HISS run on regular Zr-O bonding site near the all-amorphous interface of ZrO2 on Al2O3, 1.3 Å into the amorphous ZrO2 from interface 1, total charge 0, reaction: Zr-O + H2 → Zr-H + H-O (remark: one path at one site in one model; an end point may not be fully relaxed; more than one step, with one saddle converged; not checked against measurements) finished: energy of the transition state relative to the neutral site alone and H2 in the gas = 1.65 eV
r2SCAN run on regular Si–O bond near the a-SiO2/β-Ga2O3(-201) interface, 1.7 Å into the amorphous SiO2 from interface 1, total charge 0, reaction: Si-O + H2 → Si-H + H-O (remark: one path at one site in one model; the bonds that change differ from those named; an end point may not be fully relaxed; more than one step, with one saddle converged; not checked against measurements) finished: energy of the transition state relative to the neutral site alone and H2 in the gas = 1.82 eV
RPBE run on regular Hf–O bond near the m-HfO2(001)/a-SiO2 interface, 0.1 Å into the monoclinic HfO2 from interface 2, total charge 0, reaction: among the atoms of Hf-O + H2, a step that breaks Si-O and H-H and forms Si-H, Si-O and O-H (remark: one path at one site in one model; a more direct path may be much lower; not checked against measurements) finished: energy of the transition state relative to the neutral site alone and H2 in the gas = 2.42 eV